Computed values

r2SCAN meta-GGA run on wurtzite Al0.67Sc0.33N alloyed with La at 16.7% of the cation sites, zero stress, one Al24Sc16La8N48 special quasirandom structure (SQS) finished: c-axis longitudinal acoustic velocity with piezoelectric stiffening = 7.39 km/s
PBEsol at r²SCAN's lattice run on α-quartz SiO2 in P3221, N on O's site next to interstitial H, charge +1, C1 symmetry finished: d(H···O) from the defect H to the closest acceptor it faces = 2.236 angstrom, N-H bond distance at the defect site = 1.042 angstrom